Computed values

We ran rev-vdW-DF2 on decomposition of chemisorbed OH into hydrogen and oxygen adatoms on Rh(111) pre-covered with 7.9 oxygen atoms per nm² (1.01 nm² surface supercell) (remark: this method missed its lab check on clean surfaces' barriers; the layer rearranges into a higher form than its reference, and a lower one may exist; the search may have missed a lower arrangement of the layer) and found that its E_TS − E_IS, with the adsorbed reactant as initial state is 1.44 eV, its E_a,rev (from separately adsorbed products) is 1.09 eV and its coverage-induced shift of the transition-state energy from its clean-surface value, both relative to the gas phase is 1.22 eV.

We ran r²SCAN on orthorhombic HfPtSi (space group Pnma) (at the r2SCAN equilibrium geometry, lattice constants ordered b < a < c) (remark: its Fermi surface is small, so slight doping could change this greatly) and found that its ballistic conductance per unit area across the (111) plane is 0.0539 ×10¹⁵ S/m².

We ran rev-vdW-DF2//r2SCAN+rVV10 on the reaction La* + 3 F* + H(Me2amd)(g) → La vacancy + LaF2(Me2amd)(g) + HF(g) (Me2amd = N,N'-dimethylacetamidinate) at a top La atom (originally bonded to 9 F) on LaF3 surface with (0001) orientation (surface unit cell of 1.33 nm²) (remark: r2SCAN+rVV10 missed its lab check on which materials etch) and found that its overall reaction energy, normalized per atom removed is 5.73 eV.

We ran HSE on Ru_i in wurtzite gallium nitride (most stable geometry for each charge state) (remark: the spin is unsure; not checked against measurements) and found that its thermodynamic transition level ε(+2/0) relative to the valence band maximum at a hydrostatic volumetric strain of -1.5% is 2.648 eV, its thermodynamic transition level ε(+2/0) relative to the valence band maximum at a hydrostatic volumetric strain of +1.5% is 2.499 eV, its defect level E(+2/0) − E_v, (001) biaxial strain of -2% is 2.490 eV, its defect level E(+2/0) − E_v, (001) biaxial strain of +2% is 2.490 eV, its ε(+2/0) − E_VBM for the lowest-energy orientation under [100] uniaxial stress at -1% strain is 2.518 eV and its ε(+2/0) − E_VBM for the lowest-energy orientation under [100] uniaxial stress at +1% strain is 2.542 eV.

When the gas-phase reaction HfCpCl3 + cyclo[NHSiH2NHSiH2] → Hf(NHSiH2NHSiH2Cl)CpCl2 (second reactant: a molecular model of a silazane ring of two Si; surface modeled: silicon nitride) is calculated with transition-state theory with Eckart tunneling on PBE0-D3(BJ)//ωB97X-D3(BJ) (remark: not checked against measurements; a structure keeps a stray imaginary mode; overstated, as the saddle lies below the reactants), the log10 k_HPL at 100 °C (k in cm³/molecule/s) is -15.0, the log10 k_HPL at 200 °C (k in cm³/molecule/s) is -15.4, the log10 k_HPL at 300 °C (k in cm³/molecule/s) is -15.6 and the log10 k_HPL at 400 °C (k in cm³/molecule/s) is -15.7.

When Hf0.5Zr0.5O2 in the tetragonal P42/nmc structure with Y replacing 12.5% of the cations, charge-balanced by vacancies on 3.12% of the O sites (epitaxial constraint: polar phase (111), biaxial strain 0%, orientation of lowest energy for this phase, 1 SQS, Hf14Zr14Y4O62) is calculated with r2SCAN+rVV10 (remark: not checked against measurements; the tetragonal cell is distorted, and is tetragonal only on average), the mean optical dielectric constant is 4.78.

We ran RPBE//r2SCAN+rVV10 on Cu(110) slab, initially bare, with F surface coverage of 11.2 atoms per square nanometre (surface unit cell of 0.72 nm²) (remark: a rebuilt layer, which a real surface needn't reach; r2SCAN+rVV10 missed its lab check on level shifts) and found that its work function Φ is 5.60 eV and its work-function difference, modified minus unmodified surface is 1.30 eV.

When tetragonal Ta3P (space group P4_2/nbc) is calculated with rev-vdW-DF2 (remark: not checked against measurements), the harmonic Gibbs free energy of formation at 200 °C from solid Ta and black phosphorus is -0.578 eV/atom, the harmonic Gibbs free energy of formation at 300 °C from solid Ta and black phosphorus is -0.573 eV/atom and the harmonic Gibbs free energy of formation at 400 °C from solid Ta and black phosphorus is -0.568 eV/atom.

When the gas-phase reaction OsCp2 + HF → OsCpF + CpH is calculated with transition-state theory on PBE0-D3(BJ) (remark: not checked against measurements; the saddle lies below the separated products; the barrier from the reactants' complex may be much higher), the log10 of the effective first-order rate constant in s⁻¹ for 100 Pa of coreactant at 200 °C is -18.2, the log10 of the effective first-order rate constant in s⁻¹ for 100 Pa of coreactant at 300 °C is -13.4 and the log10 of the effective first-order rate constant in s⁻¹ for 100 Pa of coreactant at 400 °C is -10.7.

We ran GGA-PBEsol on the jump of one matrix palladium atom into an adjacent vacant palladium site in orthorhombic palladium monosilicide (PdSi) (space group Pnma) (d = 2.88 Å, Δ(x, y, z) = (-0.5, 0, 0.12) in fractional coordinates) (remark: not checked against measurements) and found that its activation barrier for the jump is 2.37 eV.

We ran r2SCAN+rVV10 on a C atom (bonded to H and 2 C; one of 3 alike) of intact adsorbed pyridine on bare α-Al2O3(0001) (coverage 0.73 per nm²) and found that its interatomic distance between bonded C and H atoms is 1.08 Å, its shortest C–C bond length is 1.38 Å, its length of the longest carbon–carbon bond is 1.39 Å and its height above the topmost non-hydrogen atom of the adsorbate-free surface is 4.4 Å.

When the reaction [C2H3O2]* + MoCl5 → Cl* + [C2H3O2]MoCl4* at a full inhibitor layer of acetic acid (bound by AcOH → C2H3O2* + ½ H2; 7.2 per nm²), less one molecule per cell, on clean (111) facet of Pt (1.67 nm² surface unit cell) is calculated with optB88-vdW//r2SCAN+rVV10 (remark: not checked against measurements; a product has no bond to the surface, and might desorb), the adsorbed-product state energy with respect to the isolated reactants is -1.63 eV.

We ran PBEsol on r2SCAN+rVV10 geometries on a freestanding HfO2 membrane with (001) faces and 6 cation layers, derived from the polar oIII polymorph (Pca2_1) (bulk P ∥ c, 2 HCl/face taken up in a 26 Å² cell, P+ and P− faces as cut) (remark: not checked against measurements; the film left that phase as it relaxed, and what it became depends on the search; sensitive to the arrangement of H) and found that its vacuum level (VL) offset of the +P face with respect to the −P face is -0.01 eV.

We ran r2SCAN molecular dynamics on the recoil ejection of F from the surface of (100) silicon substrate, originally bare with buckled dimers in a p(2×2) pattern, that has taken up 0.8 × 10¹⁴ HF/cm² (individual trajectory of fluorine recoiling perpendicularly outward from the very top of the slab, initial kinetic energy 6.822 eV, 1 F–Si bond to the surface, 0 K, 1.18 nm² cell) and found that its surface-normal KE of F (t = 6.76 fs) is 5.25 eV, its surface-normal KE of F (t = 14.83 fs) is 3.39 eV, its surface-normal KE of F (t = 23.83 fs) is 2.18 eV, its surface-normal KE of F (t = 35.83 fs) is 1.41 eV and its surface-normal KE of F (t = 49.33 fs) is 1.05 eV.

We ran rev-vdW-DF2 on SiCl adsorbed on Ir(111) (1.03 nm² surface supercell) and found that its work function at a coverage of 1.0 per nm² is 5.62 eV, its average Bader charge per adsorbate at a coverage of 1.0 nm⁻² is 1.07 e, its work function at a coverage of 1.9 per nm² is 5.50 eV, its average Bader charge per adsorbate at a coverage of 1.9 nm⁻² is 1.07 e, its work function at a coverage of 2.9 per nm² is 5.41 eV and its average Bader charge per adsorbate at a coverage of 2.9 nm⁻² is 1.07 e.

We ran HISS on Cu_i in alpha-quartz silica (space group P3_221) (M_tot = 0 μ_B at q = +1, M_tot = 1 μ_B at q = 0) (remark: one charge is never the lowest (negative U); such values missed their lab check) and found that its energy released on relaxing charge state +1 from the equilibrium geometry of charge state 0 to its own is 3.17 eV.